Calculated properties

| Compound | Symmetry | Case | Method | Result |
|---|---|---|---|---|
| triclinic SrLa2W2ReN9 | P-1 | - | DFT (r2SCAN) | volume 17.8 Å³/atom |
| MgCd2O3 | Cmc21 | (310) surface | DFT (r2SCAN) | surface energy 1.09 J/m2 |